Computed values

Q: What does harmonic transition-state theory on r²SCAN+rVV10//rev-vdW-DF2 give for the reaction acac* + H2O* → Hacac* + OH* on Co(0001) (Hacac: acetylacetone (enol), acac: acetylacetonate) (remark: the same calculation in rev-vdW-DF2 missed its lab check on barriers)?
A: The log10 of the forward rate constant in s⁻¹ (200 °C, per site at unit coverages) is 6.2, the log10 of the forward rate constant in s⁻¹ (300 °C, per site at unit coverages) is 7.1, the log10 of the forward rate constant in s⁻¹ (400 °C, per site at unit coverages) is 7.8 and the log10 of the backward rate constant in s⁻¹ (300 °C, per site at unit coverages) is 8.5.

Q: What does harmonic transition-state theory on optB88-vdW//rev-vdW-DF2 give for H atom transfer from adsorbed CH2CHCHC to the Si-terminated CoSi2(111) surface, leaving CHCHCHC* (remark: the same calculation in rev-vdW-DF2 missed its lab check on barriers)?
A: The log10 of the forward rate constant in s⁻¹ (200 °C) is 7.6, the log10 of the forward rate constant in s⁻¹ (300 °C) is 8.5, the log10 of the forward rate constant in s⁻¹ (400 °C) is 9.2 and the log10 of the backward rate constant in s⁻¹ (300 °C, per site at unit coverages) is 7.5.

Task: estimate the harmonic transition-state theory on rev-vdW-DF2 result for CH3NHCH(ads) → CH3NHC(ads) + H(ads) on the Ir(111) surface (remark: this method missed its lab check on barriers).
Answer: log10 of the forward rate constant in s⁻¹ (200 °C) 6.3, log10 of the forward rate constant in s⁻¹ (300 °C) 7.6, log10 of the forward rate constant in s⁻¹ (400 °C) 8.5 and log10 of the backward rate constant in s⁻¹ (300 °C, per site at unit coverages) 2.3

Task: estimate the harmonic transition-state theory on rev-vdW-DF2 result for CHCHO* → HCO* + CH* on Mo(111) (remark: this method missed its lab check on barriers).
Answer: log10 of the forward rate constant in s⁻¹ (200 °C) 6.0, log10 of the forward rate constant in s⁻¹ (300 °C) 7.1, log10 of the forward rate constant in s⁻¹ (400 °C) 8.0 and log10 of the backward rate constant in s⁻¹ (300 °C, per site at unit coverages) 9.0

Task: estimate the harmonic transition-state theory on RPBE//rev-vdW-DF2 result for the reaction ScHCp2* → ScCp2* + H* on Al/Sc-terminated Al3Sc(111).
Answer: log10 of the forward rate constant in s⁻¹ (200 °C) 12.8, log10 of the forward rate constant in s⁻¹ (300 °C) 12.9, log10 of the forward rate constant in s⁻¹ (400 °C) 12.9 and log10 of the backward rate constant in s⁻¹ (300 °C, per site at unit coverages) 11.9

Q: What does harmonic transition-state theory on RPBE//rev-vdW-DF2 give for the loss of one H atom from adsorbed CH3NHCCH2 to the Co/Si-terminated CoSi(100) surface, leaving CH2CNHCH2* and H*?
A: The log10 of the forward rate constant in s⁻¹ (200 °C) is 2.3, the log10 of the forward rate constant in s⁻¹ (300 °C) is 4.1, the log10 of the forward rate constant in s⁻¹ (400 °C) is 5.4 and the log10 of the backward rate constant in s⁻¹ (300 °C, per site at unit coverages) is 7.9.

Task: estimate the harmonic transition-state theory on RPBE//rev-vdW-DF2 result for the reaction AlH3(N(CH3)3)* → AlH2(N(CH3)3)* + H* on Al-terminated θ-CuAl2(001) precovered with 2.2 dmap per nm² (1.83 nm² cell, dmap: 1-dimethylamino-2-propoxide) (remark: the surface itself rearranges; the saddle has no imaginary mode on a rigid slab; may be too fast, as any rise to the separated fragments isn't counted; the reactant is unbound in this method, so this means little).
Answer: log10 of the forward rate constant in s⁻¹ (200 °C) 7.3, log10 of the forward rate constant in s⁻¹ (300 °C) 8.3 and log10 of the forward rate constant in s⁻¹ (400 °C) 9.0

Q: What does harmonic transition-state theory on r²SCAN+rVV10//rev-vdW-DF2 give for the reaction Ni(CH2CHCH2)(Cp)* → Ni(Cp)* + CH2CHCH2* on Al/Ni-terminated NiAl(110) precovered with 2.1 CH2CHCH2 per nm² (0.94 nm² surface supercell) (remark: the same calculation in rev-vdW-DF2 missed its lab check on clean surfaces' barriers; DFT didn't follow the whole path; may be too fast, as any rise to the separated fragments isn't counted)?
A: The log10 of the forward rate constant in s⁻¹ (200 °C) is 2.9, the log10 of the forward rate constant in s⁻¹ (300 °C) is 4.7, the log10 of the forward rate constant in s⁻¹ (400 °C) is 6.0 and the log10 of the reaction probability per collision from the gas (300 °C, if the layer doesn't block it) is -6.2.

Q: What does harmonic transition-state theory on optB88-vdW//rev-vdW-DF2 give for the decomposition of adsorbed SiOC(CH3)(CHC(CH3)(O)) to adsorbed acetylacetonate and adsorbed atomic silicon on the (0001) surface of ruthenium (acac: acetylacetonate) (remark: the same calculation in rev-vdW-DF2 missed its lab check on barriers)?
A: The log10 of the forward rate constant in s⁻¹ (200 °C) is 8.6, the log10 of the forward rate constant in s⁻¹ (300 °C) is 9.4, the log10 of the forward rate constant in s⁻¹ (400 °C) is 9.9 and the log10 of the backward rate constant in s⁻¹ (300 °C, per site at unit coverages) is 8.7.

Task: estimate the harmonic transition-state theory on rev-vdW-DF2 result for the reaction AlH(CH3)2* → Al(CH3)2* + H* on Al-terminated RuAl(100) (remark: this method missed its lab check on barriers).
Answer: log10 of the forward rate constant in s⁻¹ (200 °C) 2.9, log10 of the forward rate constant in s⁻¹ (300 °C) 4.8, log10 of the forward rate constant in s⁻¹ (400 °C) 6.2, log10 of the backward rate constant in s⁻¹ (300 °C, per site at unit coverages) 11.3 and log10 of the reaction probability per collision from the gas (300 °C) 0.0

Q: What does harmonic transition-state theory on RPBE//rev-vdW-DF2 give for H atom transfer from adsorbed N(CH3)2 to the Si-terminated TaSi2(10-12) surface, leaving CH3NCH2*?
A: The log10 of the forward rate constant in s⁻¹ (200 °C) is -1.0, the log10 of the forward rate constant in s⁻¹ (300 °C) is 1.6, the log10 of the forward rate constant in s⁻¹ (400 °C) is 3.5 and the log10 of the backward rate constant in s⁻¹ (300 °C, per site at unit coverages) is 3.6.

Q: What does harmonic transition-state theory on rev-vdW-DF2 give for the reaction of adsorbed Si2H6 with adsorbed F to give adsorbed SiH3SiH2 and HF on silicon-terminated IrSi(011) (lattice constants b < a < c) (remark: this method missed its lab check on barriers; the path may rise further; only an estimate, as no saddle converged)?
A: The log10 of the forward rate constant in s⁻¹ (200 °C, per site at unit coverages) is 8.5, the log10 of the forward rate constant in s⁻¹ (300 °C, per site at unit coverages) is 9.1 and the log10 of the forward rate constant in s⁻¹ (400 °C, per site at unit coverages) is 9.6.